{"formula": "rhombohedral C2NbTi", "sg": "R-3m", "case": "P dopant on a C site, 1/14 substitution", "xc": "WC", "density of states within about 0.4 eV of the Fermi level [states/eV per atom]": 0.339}
{"formula": "rhombohedral Cu3InO2", "sg": "R-3m", "case": "neutral In-site vacancy, 24-atom supercell", "xc": "revPBE", "density of states within about 0.4 eV of the Fermi level [states/eV per atom]": 0.180}